Simulation summary

Calculations on AgZnHgGaS$_{2}$Se$_{2}$ [Cm] with DFT-r2SCAN yield a polycrystalline shear modulus in the Voigt-Reuss-Hill approximation of 18.56 GPa, a Hill-averaged Young's modulus of 50.20 GPa, a highest Γ-point phonon frequency of the simulation cell of 367.2 cm⁻¹, a Poisson's ratio (Voigt–Reuss–Hill average) of 0.352, a longitudinal wave velocity of the polycrystalline aggregate of 3.743 km s⁻¹ and a transverse acoustic velocity v$_{T}$ in polycrystalline form of 1.788 km s⁻¹.

With DFT-PBEsol, we obtain for Ti incorporated on the vanadium sublattice (site 3 of 3) in Hf$_{2}$Ta$_{2}$V$_{3}$C$_{7}$ [R3m] (doped with 11.1% titanium) an electronic density of states near the Fermi level (within about 0.4 eV) of 0.365 states/eV per atom.

Calculations on ZnBi$_{2}$O$_{6}$ [P-31m] with MACE-MPA-0 (machine-learned potential) yield an enthalpy of formation of -0.99 eV per atom.

With r2SCAN+SOC, we obtain for ordered Ta$_{0.8}$Nb$_{0.2}$W [Cmmm] (remark: doubtful: it includes the strain energy of another functional's geometry) an alloy formation enthalpy from the I4/mmm parent compounds Ta$_{2}$W$_{3}$ and Ta$_{2}$Nb$_{3}$ of 11.65 meV/atom.

Calculations on Ru incorporated on the Al sublattice (site 1 of 2) in D022 TaAl$_{3}$ (1/27 substitution) with DFT-r2SCAN yield an a-axis lattice constant of 3.840 angstrom, a c-axis lattice parameter of 8.492 angstrom, an average bond length at the dopant site (12 nearest neighbors) of 2.787 angstrom and a relative variation of the volume per atom of 0.049 %.

With DFT (LDA), we obtain for the (100) surface of Au$_{2}$GeBi$_{2}$ [P-1] (7.9-Å-thick slab) an electron work function of 4.25 eV.

With DFT-PBEsol, we obtain for Pd$_{2}$CoNiSn$_{8}$ [I4/mmm] a calculated energy gap of 0.00 eV.

Calculations on the (110) surface of IrCuAl$_{2}$ [Cmme] (8.6-Å-thick slab) with SevenNet-l3i5 (machine-learned potential) yield an E$_{surf}$ of 1.26 J/m2.

Calculations on the (001) surface of TiBi$_{4}$ [C2/c] (9.0-Å-thick slab) with DFT-r2SCAN yield an electron work function of 4.16 eV.

Calculations on the (010) surface of YAgSnTe$_{3}$ [P2$_{1}$/m] (8.5-Å-thick slab) with DFT-r2SCAN yield a calculated minimum direct band gap of 1.235 eV.

With MACE-MPA-0 (machine-learned potential), we obtain for Cu2HgSnS4 [I-42m] an enthalpy of formation of -0.30 eV per atom.

Calculations on Re incorporated on the Y sublattice in monoclinic YNbO$_{4}$ (1/8 substitution) with BLYP (remark: doubtful: it includes the strain energy of another functional's geometry) yield a substitution energy E$_{sub}$ of 10.11 eV.

With DFT-PBEsol, we obtain for the (100) surface of Mg$_{2}$C$_{3}$ [C2/m] (14.0-Å-thick slab) an E$_{surf}$ of 1.80 J/m2.

Calculations on the (001) surface of Pd$_{4}$As [P-42$_{1}$c] (5.7-Å-thick slab) with r2SCAN+SOC yield an electron work function of 4.62 eV.

With DFT-r2SCAN, we obtain for the neutral F vacancy (5-fold site) in Ba$_{2}$CuF$_{6}$ [Cmce] (36 atoms/cell) a calculated widest DOS gap near the Fermi level E$_{F}$ of 2.225 eV and a calculated occupied-unoccupied gap of 0.019 eV.

With DFT (LDA), we obtain for an ultrathin sheet of Hf$_{4}$S$_{5}$SeTe$_{2}$ [Pm] (layer count 1) an electronic density of states near the Fermi level (within about 0.2 eV) of 0.158 states/eV per atom.

Calculations on Co incorporated on the Nb sublattice in tetragonal KNbO$_{3}$ (doped with 25% cobalt) with EV93 yield a total spin moment per cell of 1.998 Bohr magnetons and a maximum site-projected spin moment of 1.113 Bohr magnetons.

Calculations on the (11-20) surface of Na$_{2}$Nb$_{2}$Se$_{3}$S [P3m1] (8.7-Å-thick slab) with WC yield a VBM depth below vacuum of 4.46 eV.

With DFT-r2SCAN, we obtain for a film, in (110) orientation, of RuPt$_{3}$ (t$_{film}$ ≈ 10 Å, surface ∥ parent {100}_cubic, outermost Pt → Ni) (remark: doubtful) an electronic density of states near the Fermi level (within about 0.2 eV) of 1.084 states/eV per atom, a spin polarization ratio near the Fermi energy of -16.70 % and a maximum site-projected spin moment of 1.993 Bohr magnetons.

Calculations on the (11-20) surface of Hf$_{3}$ZrC$_{2}$N$_{2}$ [R3m] (8.1-Å-thick slab) with HLE17 yield an electron work function of 3.59 eV.

With DFT-HSE06, we obtain for the (100) surface of TaAsTe [Immm] (5.4 Å film) an electron work function of 4.57 eV.

With r2SCAN+rVV10, we obtain for SnPb$_{2}$O$_{4}$ [P1] a density of 8.040 g/cm^3, a nearest-neighbor distance averaged over all atoms of 2.109 angstrom, an a-axis lattice constant of 5.076 angstrom, a b of 5.849 angstrom, a c-axis lattice parameter of 8.361 angstrom and an average distance between Sn and its 3 nearest neighbours of 2.067 angstrom.

Calculations on a neutral Ge-on-Si antisite defect (site 5 of 10) in SnGeSi$_{10}$ [P3m1] (48-atom cell, chemical potentials of the pure elements) with GAM (remark: doubtful: it includes the strain energy of another functional's geometry) yield a formation energy of 0.06 eV.

With DFT-r2SCAN, we obtain for the (101) surface of Hf$_{2}$Ge [I4/mcm] (8.2-Å-thick slab) a nearest-neighbor distance averaged over all atoms of 2.748 angstrom, a separation of the film's two opposite outermost atomic planes of 6.649 angstrom and a shortest interatomic distance of 2.625 angstrom.

With DFT-PBEsol, we obtain for the (100) surface of MgPbSe$_{2}$ [C2/m] (4.0-Å-thick slab) a VBM depth below vacuum of 4.80 eV.

Calculations on the (100) surface of TaWAu [P4/nmm] (8.2-Å-thick slab) with r2SCAN+SOC yield an electron work function of 4.25 eV.

With DFT-PBEsol, we obtain for ScWN$_{3}$ [P2$_{1}$/m] (remark: without LO-TO splitting) a maximum zone-center phonon frequency (no LO-TO splitting) of 965 cm⁻¹.

With DFT-HSE06, we obtain for the (110) surface of Al$_{2}$SbBi [I-42d] (4.4-Å-thick slab) a CBM depth below vacuum of 3.44 eV.

With DFT-HSE06, we obtain for the (100) surface of Ba$_{2}$SrIn [I-4] (14.1-Å-thick slab) an electron work function of 2.33 eV.

With DFT-r2SCAN, we obtain for ordered In$_{0.5}$Al$_{0.5}$Te [R3m] an enthalpy of formation of -0.36 eV per atom.

Calculations on MgCd$_{2}$ZnTe$_{2}$S$_{2}$ [Cmm2] with DFT-HSE06 yield a density of 4.709 g/cm^3, a nearest-neighbor distance averaged over all atoms of 2.529 angstrom, an a-axis lattice constant of 8.546 angstrom, a b of 8.660 angstrom, a c-axis lattice parameter of 6.041 angstrom and an average distance between Te and its 4 nearest neighbours of 2.743 angstrom.

Calculations on the (11-20) surface of Mg$_{4}$RhAu$_{2}$Ag [R-3m] (11.3-Å-thick slab) with optPBE-vdW yield an electron work function of 4.26 eV.